Calculated properties

Compound & Space group & Case & Method & Result \\
\hline
MgAgSn & I4/mmm & - & DFT (r2SCAN) & a-axis length 3.264 Å; unit-cell edge length c 24.41 Å \\
beta1-Cu3Al & Fm-3m & Zn substituting for Cu (next to 8 Cu), 8.33% Zn & DFT (r2SCAN) & a-axis length 5.804 Å; average bond length at the dopant site (8 nearest neighbors) 2.526 Å; ΔV/V (per-atom volumes) 1.131 % \\
hexagonal SrZnOTe & P6$_{3}$mc & - & hybrid DFT (HSE06) & a-axis length 4.183 Å; unit-cell edge length c 12.47 Å; theoretical density 5.214 g/cc; mean distance to the closest neighbouring atom 2.234 Å; shortest interatomic contact 1.897 Å \\
monoclinic HfZrTiPd$_{2}$Ni$_{2}$As$_{4}$ & Pm & - & DFT (r2SCAN) & a-axis length 6.449 Å; b-axis length 3.819 Å; unit-cell edge length c 7.371 Å \\
Heusler Co$_{2}$FeSi & - & Rh dopant on a Co site (RhCo), on 1 of 16 sublattice sites & DFT-PBEsol & a-axis length 5.573 Å; average bond length at the dopant site (8 nearest neighbors) 2.479 Å; ΔV/V (per-atom volumes) 1.255 % \\
hexagonal calcium bismuth oxide (Ca$_{5}$Bi$_{3}$O$_{12}$) & P$\bar{6}$2m & - & DFT (r2SCAN) & a-axis length 9.695 Å; unit-cell edge length c 3.401 Å \\
orthorhombic CaTiO3 & Pnma & Sr substituting for Ca, 1 in 8 & DFT (r2SCAN) & a-axis length 5.457 Å; b-axis length 7.651 Å; unit-cell edge length c 5.393 Å; average bond length at the dopant site (8 nearest neighbors) 2.590 Å; ΔV/V (per-atom volumes) 1.051 % \\
rutile tin dioxide & - & Zn dopant on a Sn site (ZnSn), on 1 of 8 sublattice sites & DFT (r2SCAN) & a-axis length 4.758 Å; unit-cell edge length c 3.192 Å; average bond length at the dopant site (6 nearest neighbors) 2.047 Å; ΔV/V (per-atom volumes) -0.817 % \\